Calculated properties

gaseous RuF2(CO)2, name: dicarbonyldifluororuthenium; G0W0@ωB97X-D3(BJ)//ωB97X-D3(BJ) (remark: not checked against measurements; a ground state's spin is unsure); vertical ionization energy from occupied level 7 (counted from the HOMO, degenerate levels as one): 15.0 eV; vertical ionization energy from occupied level 8 (counted from the HOMO, degenerate levels as one): 17.0 eV; vertical ionization energy from occupied level 9 (counted from the HOMO, degenerate levels as one): 17.2 eV; vertical ionization energy from occupied level 10 (counted from the HOMO, degenerate levels as one): 17.6 eV; vertical ionization energy from occupied level 11 (counted from the HOMO, degenerate levels as one): 17.8 eV; vertical ionization energy from occupied level 12 (counted from the HOMO, degenerate levels as one): 20.3 eV